DFT results

According to HSE06, Ra2PoBr2 (P-3m1) has a calculated direct band gap of 3.13 eV, a calculated E$_g$^SOC of 2.45 eV and a calculated E$_g$^dir (with SOC) of 2.45 eV.
According to HSE06, NiCo$_3$Se$_4$ (P$\bar{4}$3m, no. 215) has a calculated direct band gap of 0.80 eV.
According to HSE06, CaAgCrCl6 (P-31c) has a calculated direct band gap of 3.25 eV.
At the HSE06 level, Na$_2$LiInBr$_4$ (Cmcm, no. 63) shows a calculated direct band gap of 4.26 eV and a calculated E$_g$^SOC of 4.17 eV.
At the HSE06 level, Rb$_2$Pu$_2$TiS$_6$ (C2/m, no. 12) shows a calculated direct band gap of 1.42 eV.
According to HSE06, MgCr$_2$Sb$_2$(PO$_4$)$_4$ (P$\bar{1}$, no. 2) has a calculated direct band gap of 3.56 eV and a calculated E$_g$^SOC of 3.47 eV.
At the HSE06 level, Sr$_3$CaRu$_2$O$_9$ (P2$_1$/c, no. 14) shows a calculated direct band gap of 2.64 eV.
At the HSE06 level, RbAgPu$_2$S$_4$ (Cmcm, no. 63) shows a calculated direct band gap of 1.49 eV.
At the HSE06 level, Ba$_3$CaPu$_2$O$_9$ (P$\bar{3}$m1, no. 164) shows a calculated direct band gap of 3.04 eV.
At the r2SCAN+rVV10 level, C10H20N2O6 (P21/c) shows a calculated direct band gap of 4.05 eV.
According to r2SCAN, LiBi$_3$O$_4$Cl$_2$ (Amm2, no. 38) has a calculated direct band gap of 3.35 eV and a calculated E$_g$^SOC of 2.63 eV.
At the HSE06 level, C$_{10}$H$_{12}$N$_2$O$_5$ (P2$_1$, no. 4) shows a calculated direct band gap of 5.18 eV and a calculated E$_g$^SOC of 5.12 eV.
According to HSE06, Ti$_2$I$_3$Br$_3$ (Pm, no. 6) has a calculated direct band gap of 2.27 eV and a calculated E$_g$^SOC of 2.23 eV.
At the HSE06 level, Tl4V3F10 (I4/mmm) shows a calculated direct band gap of 2.05 eV and a calculated E$_g$^SOC of 1.83 eV.
At the HSE06 level, Rb$_5$NbO$_4$F$_2$ (Amm2, no. 38) shows a calculated direct band gap of 5.19 eV and a calculated E$_g$^SOC of 5.18 eV.
At the HSE06 level, C$_8$H$_{10}$F$_2$N$_6$O$_3$ (P$\bar{1}$, no. 2) shows a calculated direct band gap of 4.05 eV and a calculated E$_g$^SOC of 3.96 eV.